Calculated properties

rhombohedral CdZn4Te5 (R3m) / PET-OMAD-S (machine-learned potential) / energy of formation: -0.39 eV per atom
Mo3SnS7Te (P3m1) / SCAN+rVV10 / energy of formation: -0.63 eV per atom
cubic CdEr3N (Pm-3m) / MACE-MPA-0 (machine-learned potential) / energy of formation: -0.90 eV per atom
orthorhombic Hf3TiCN3 (Pmmm) / LDA (remark: doubtful: it includes the strain energy of another functional's geometry) / energy of formation: -1.94 eV per atom
hexagonal TiHf2B6 (P6/mmm) / r2SCAN / energy of formation: -1.07 eV per atom
TiCuPt (P63/mmc) / LDA / energy of formation: -0.55 eV per atom
Ta3Ti2 (I4/mmm) / mBEEF / energy of formation: 0.11 eV per atom
Ti3S (Cmcm) / PBEsol / energy of formation: -0.95 eV per atom